DFT (r2SCAN) gives GaNiGe (space group F4̄3m, No. 216) a ρ of 7.51 g/cm³, an energy relative to competing phases of 30 meV/atom, an E_coh of 4.06 eV atom⁻¹ and an electronic density of states at the Fermi level N(EF) of 0.33 per eV per atom.
DFT (r2SCAN) predicts that Ca₈Li₂O₉ (space group R3̄m, No. 166) has a bulk modulus B of 113 GPa.
phonons at Γ and the response to a field (r²SCAN) gives BiRuTe (space group P21/c) (temperature: 600, bands: hse06, carriers: holes, doping: 19) a static dielectric constant used in AMSET of 37.3 and an effective energy of the polar optical phonons of 25 meV.
DFT (r2SCAN) gives WThLi₂N₄ (space group Pc, No. 7) a ρ of 7.05 g/cm³, an energy relative to competing phases of 74 meV/atom and an E_coh of 5.65 eV atom⁻¹.
DFT (r2SCAN) gives Cu₃Ge₁₈O₃₂ (space group Pm, No. 6) an E_f of -1.6 eV atom⁻¹.
r²SCAN+rVV10 predicts that La4O4Se3 (space group Amm2) has a G of 30 GPa and a Young's modulus (Y) of 81 GPa.
HSE06 with spin-orbit coupling where it matters, at 300 K predicts that Ga₂BeO₄ (space group Pnma, No. 62) (carriers: holes) has a HSE06 hole DOS mass of 1.47 m_e.
r²SCAN+rVV10 gives Cu2ZnGeTe3S (space group Cm) a magnetization M of 0.0 μ_B/atom.
TASK predicts that Sb2OS2 (space group Pnma) has a calculated VBM–CBM gap of 2.2 eV.
r²SCAN+U gives TaNi₂Nd₃O₉ (space group P2₁/c, No. 14) an E_f of -3.0 eV atom⁻¹.
DFT (r2SCAN) gives Ni₂GeSi (space group P2₁/m, No. 11) a signed spin polarisation of the current (majority +, minority −) of 0.00 %, a smallest principal value of the plasma frequency tensor of 4.73 eV, a maximum directional plasma frequency ωp,max of 5.55 eV, a ρλ figure of merit of 13.0 10⁻¹⁶ Ω m², a ρλ along the best axis of 11.0 10⁻¹⁶ Ω m² and a ρλ along the worst axis of 16.3 10⁻¹⁶ Ω m².
PBEsol, with the gap widened to HSE06's gives uzonite (As₄S₅) a high-frequency dielectric constant with the band gap corrected to the HSE06 value of 5.7 and a static dielectric constant with the band gap corrected to the HSE06 value of 7.1.
DFT (r2SCAN) gives Ga₃CaNaP₄ (space group Pmm2, No. 25) a calculated VBM–CBM gap of 0.0 eV.
r²SCAN+rVV10 predicts that SnSr₄Te₅ (space group R3̄m, No. 166) has a ρ of 5.09 g/cm³, an energy relative to competing phases of 26 meV/atom and an E_coh of 4.04 eV atom⁻¹.
r²SCAN+rVV10 predicts that GaLiGe₂Si₅As₂ (space group P1, No. 1) has a bulk modulus B of 67 GPa.
DFT (r2SCAN) gives Co₂B (space group I4/mcm, No. 140) a ρ of 8.29 g/cm³, an energy relative to competing phases of 11 meV/atom, an E_coh of 5.40 eV atom⁻¹ and an electronic density of states at the Fermi level N(EF) of 0.41 per eV per atom. Measurements on Co2B (I4/mcm) find a density of 8.05 g/cm³ (tetragonal).